Crystal & Case & Method & Remark & Result \\
\hline
Si(110) covered with hydrogen except at the reacting site & band of the wag of H bonded to two Si (one mode per cell) at the reacting site after the step Si2H5* → SiH* + SiH4(g) (at two bonded surface atoms (Si-Si2H5 and Si-H)), cell covering 1.3 square nanometres & PBEsol & the product may have lower forms & harmonic wavenumber 677 cm-1 \\
(101) surface of α-cristobalite SiO$_2$ with 4.9 Q³ silanols/nm² & band of the Si-H stretch of SiH2 bonded to two O (2 modes per cell) at the reacting site after the step O-SiH2I* + H2O → O-SiH2(OH)* + HI (earlier: SiH2I2 binds at O-H and loses I as HI), cell covering 1.6 square nanometres & PBEsol & such values missed their lab check in r2SCAN+rVV10; the product may have lower forms & harmonic wavenumber (intensity-weighted mean) 2186 cm-1 \\